Task: estimate the DFT-HSE06 result for C-for-O substitution in a monoclinic HfO2(010) stack with TiN(001) electrodes on both sides (2.2 Å from the electrode's outer plane at interface 1, at a site bonded to 3 Hf + 1 Ti, 9.4×10¹³ per cm²) (remark: one site in one model; includes another atom's leaving its site).
Answer: Bader charge transfer from defect to electrode, in electrons gained by the electrode -0.78 and Bader charge on C -1.85 e

Task: estimate the LAK on r2SCAN geometries result for bismuth-doped SiGe (F-43m) with a dopant concentration of 7.3×10²⁰ atoms/cm³ (3.12% of the silicon replaced) (ordered alloy, periodic array of neutral dopants, at the undoped r2SCAN lattice, no spin-orbit coupling) (remark: the same calculation in HSE06 missed its lab check).
Answer: theoretical electron-induced band gap change in the pristine host (jellium model, equal carrier density) -0.003 eV, optical effective mass of the undoped host with the same number of electrons added in a jellium background 0.376 mₑ and unscreened plasma frequency of the undoped host with the same number of electrons in a jellium background 1.64 eV

Q: What does LAK + Landauer transport give for bicrystal of bcc Mo with interstitial O at the asymmetric Σ33 33.6° boundary (-2 -13 5)∥(-3 -3 2) (site ranked 57 of 90 from the most stable by a learned potential, 0.72 solute atoms per nm²) (remark: the same calculation in r2SCAN missed its lab check on pure metals' clean boundaries)?
A: The excess specific resistance relative to the clean boundary is 0.073 fΩ m², the specific resistance (resistance × area) is 0.960 fΩ m², the electron reflection coefficient R (mean), (-2 -13 5) side incidence is 53.2 %, the electron reflection coefficient R (mean), (-3 -3 2) side incidence is 52.7 % and the ballistic Landauer conductance per unit area is 0.5517 ×10¹⁵ S/m².

Q: What does ωB97X-D3(BJ) give for gaseous Ti(OtBu)2⁻ (doublet, anion of: bis(tert-butoxo)titanium)?
A: The distance from central Ti to ligand O is 1.848 Å and the angle O-Ti-O is 179 degrees.

Q: What does DFT-PBEsol give for Si on the B site in cubic AsB (charge +1)?
A: The d(Si–As) for the 4 closest As atoms is 2.28 Å and the radial force constant kr between Si and each of its 4 nearest As neighbours is 11.9 eV/Å².

Task: estimate the r2SCAN+rVV10//rev-vdW-DF2 result for solid Ru(C5H3BrI)(C5H5) (C5H3BrI has SMILES Brc1c[cH-]cc1I) (molecular crystal, space group P212121, 4 formula units per primitive cell, hypothetical packing copied from the Fe analogue) (remark: the same calculation in rev-vdW-DF2 missed its lab check on differences between like compounds).
Answer: sublimation energy excluding zero-point and thermal contributions 106.7 kJ/mol and Δ_subH at 298 K 101.9 kJ/mol

Task: estimate the DFT-HSE06 result for a vacancy on the N sublattice in β-N4Si3 [P63/m, hexagonal] (charge 0, spin 1/2, on the N site with 3 Si at a mean 1.73 Å, about Cs symmetry, nucleus: N with 3 Si at 1.73 Å, 4.37 Å from the atom with the most spin, mean of 2 alike).
Answer: p-projected spin magnetization within the atom's PAW sphere 0.003 electrons

Task: estimate the HSE06 (relaxed in HSE06) result for an O vacancy in amorphous In-Zn oxide (In:Zn = 5:1) (174-atom sample no. 7, Fermi level at the conduction band minimum, against ½O2) (remark: a learned potential made the glass; not checked against measurements).
Answer: minimum formation energy among the sites for charge 0 2.54 eV

Q: What does r2SCAN+rVV10 give for a shorted capacitor of wurtzite AlN (0001) between Rh(110) electrodes (8 cation planes thick, fcc Rh strained to fit the film, abrupt single-domain model) (remark: this method missed its lab check; includes any change in the interface's bonding)?
A: The change in electron Schottky barrier height on polarization reversal (P away from minus toward the electrode) is 1.06 eV, the n-type SBH difference between polarization states (away from minus toward the electrode, scaled to large film thickness) is 1.11 eV and the eff. screening length is 0.036 Å.

Q: What does r2SCAN + T-matrix give for substitutional La in C [Fd-3m, cubic] (charge -1) (remark: not checked against measurements)?
A: The ν_res for phonon scattering is 4.3 THz.

Task: estimate the RPBE ΔSCF on r2SCAN+rVV10 geometries result for a C atom (bonded to 3 H and In) of intact adsorbed InMe3 on pristine RuAl(110) (coverage 1.00 per nm²) (remark: its lab check passed, but had no case like this; at best metastable, as a reacted form is lower).
Answer: C 1s core-level binding energy relative to EF (calibrated against one experimental peak) 283.19 eV

Q: What does DD-r2SCAN give for interstitial Ga in zinc-blende GaP [F-43m] (in its lowest form at each charge) (remark: not checked against measurements)?
A: The relaxation volume (charge state +2, electron reservoir at the VBM) is 21.8 Å3, the relaxation volume at charge +2, Fermi level at the bottom of the conduction band is 16.1 Å3, the strain derivative of the defect formation energy, dE_f/dε, for biaxial tension in the (001) plane, q = +2, EF at the VBM is -141 meV/% and the linear coefficient of E_f(ε) for uniaxial stress in the [110] direction, ε > 0 in tension, charge state +2, εF at the VBM is -69 meV/%.